formula; system; theory; remark; energy relative to F on the surface [eV]
atomic fluorine incorporated interstitially just below the (111)-oriented Pt surface; most favorable subsurface site in the top 2.15 Å for the most weakly adsorbed atom at a coverage of 4.2 F atoms per nm² (2 per supercell), the rest left on the surface; RPBE on rescaled rev-vdW-DF2 geometries; "the same calculation in rev-vdW-DF2 missed its lab check on pure metals; metastable, as a structure with a displaced host atom lies lower"; 2.64